optB88-vdW//rev-vdW-DF2 run on CH2CHCHCH* → CHCHCHCH* + H* on Hf/N-terminated HfN(100) (remark: not checked against measurements) finished: reaction energy (each species adsorbed separately) = 0.09 eV
transition-state theory with Eckart tunneling on ωB97M-V//ωB97X-D3(BJ) run on gas-phase reaction of CuI with CH4 giving the oxidative-addition product CuH(CH3)I (remark: this method missed its lab check on rates; needs a change of spin, so may be far slower; may be far slower at low pressure; a path in another spin may be far faster) finished: log10 of the rate constant in cm³ molecule⁻¹ s⁻¹ (100 °C, triplet path, high-pressure limit) = -61.4, log10 of the rate constant in cm³ molecule⁻¹ s⁻¹ (200 °C, triplet path, high-pressure limit) = -50.7, log10 of the rate constant in cm³ molecule⁻¹ s⁻¹ (300 °C, triplet path, high-pressure limit) = -43.6, log10 of the rate constant in cm³ molecule⁻¹ s⁻¹ (400 °C, triplet path, high-pressure limit) = -38.5
HSE run on C (Fd-3m), zirconium on a lattice site (Zr_{C}), charge +1, spin 1/2, about Cs symmetry, nucleus: C with 4 C at 1.51 to 1.55 Å, 2.25 Å from the atom with the most spin, mean of 2 alike finished: isotropic ¹³C hyperfine coupling a = 9.73 MHz, axial ¹³C hyperfine coupling b (A∥ = a + 2b) = 2.11 MHz, net spin on the atom (in its Voronoi cell) = 0.014 electrons, net s spin on the atom (in its PAW sphere) = 0.002 electrons, net p spin on the atom (in its PAW sphere) = 0.009 electrons
r²SCAN+rVV10 run on a single Ga adatom on bare NiSi(010), in the setting Pnma, whose b is the shortest axis (remark: this method missed its lab check on metal adatoms; probably depends on the cell's size; the thin slab distorts; the surface is metastable, as it has a lower form) finished: adsorption energy from the free atom (negative if bound) = -3.845 eV
PBE0-D3(BJ)/SMD//B3LYP-D4 with no outer waters and a literature proton hydration energy run on the aqueous equilibrium C4H6O5 ⇌ C4H5O5⁻ + H⁺, ligand, in any protonation state: L-malate (remark: the same calculation in ωB97M-V/SMD missed its lab check; the method's mean absolute error on like measurements is 3.8 log units) finished: pKa at 25 °C = 5.2
RPBE + defect scattering theory run on CuAl (C2/m), F at a vacancy of Cu near Cu on Al's site, replacing one 2d Al atom, cell with β = 125° (remark: not checked against measurements; another form has nearly the same energy) finished: residual resistivity in the dilute limit (averaged over directions) = 19.1 μΩ cm per at.%
LAK with a full core hole on r²SCAN geometries run on non-crystalline In-Zn oxide of metal composition In:Zn = 1:2, O atom (neighbours Zn at 1.90 Å (which has 4 O), Zn at 2.01 Å (5 O), In at 2.10 Å (5 O)), non-defective cell, melt-quench realization 1, spectrum broadened by 1 eV, photon energies calibrated using the experimental ZnO peak (remark: such values missed their lab check; a learned potential made the glass) finished: onset of the O K-edge absorption (where the cross-section reaches 0.25 Mb) = 531.29 eV, centroid of the O K-edge absorption (over 528 to 548 eV) = 538.72 eV, peak energy of the O K-edge absorption (1st of 4 peaks) = 533.1 eV, peak energy of the O K-edge absorption (2nd of 4 peaks) = 537.7 eV, peak energy of the O K-edge absorption (3rd of 4 peaks) = 540.1 eV, peak energy of the O K-edge absorption (4th of 4 peaks) = 544.2 eV
HISS run on monoclinic ZrO2 (P21/c), technetium incorporated on the zirconium sublattice (Tc_{Zr}), overall spin moment 2 μB when the defect charge is +1, 3 μB when it is 0 (remark: the host also self-traps holes; such values missed their lab check) finished: emission width at 0 K (hole capture at charge 0) = 0.46 eV
HSE run on oxygen vacancy near the a-Al2O3/a-SiO2 interface, 2.6 Å deep in a-Al2O3, measured from interface 1 (remark: one site in one model; one charge is only metastable; the glass itself may hold the carrier; includes a wider rearrangement of the stack; this method missed its lab check) finished: transition level above valence band of amorphous Al2O3 (0/-1) = 5.46 eV
rev-vdW-DF2 run on SiH3CH3 adsorbed on the Si-terminated (111) face of CoSi2 after preadsorption of 3.6 CO species per nm², in-plane cell area 1.12 nm² finished: net Bader charge on the adsorbate = 0.00 e, work function change on adsorption = -0.19 eV, highest harmonic wavenumber of the adsorbate = 3030 cm-1
LAK on r²SCAN geometries run on non-crystalline In-Ga oxide of metal composition In:Ga = 1:5, Ga atom (bonded to 5 O; 3.79 Å from the defect) at an O vacancy holding one H (charge -1; as H on metal; the missing O was bonded to 3 Ga; nearest metals Ga at 1.9 Å, Ga at 2.1 Å, Ga at 2.2 Å, Ga at 3.2 Å and Ga at 3.3 Å) (remark: such values missed their lab check; a learned potential made the glass; metals trap two of the electrons, and in HSE06 such forms are almost never as stable as charge +1) finished: quadrupole coupling C_Q of ⁷¹Ga = 15.0 MHz
HSE06-D3//r²SCAN+rVV10 run on aniline adsorbed on 4H-SiC(000-1), with one H on each top C atom, coverage 1.02 per nm², intact (remark: not checked against measurements) finished: adsorption energy (negative if bound) = -0.64 eV